Simulation summary

LDA run on trigonal B2GaP2Sb (P3m1) finished: volume = 16.1 Å³/atom
r2SCAN0 run on orthorhombic Au2BaS4Sn (I222) finished: calculated band gap = 2.59 eV